Simulation summary

DFT-r2SCAN gives rhombohedral calcium magnesium palladium arsenide CaMg₂Pd₂As₂ [No. 166] an ε′(633 nm) of 2.7 and an absorptive part ε2 of the complex permittivity for 633 nm light of 11.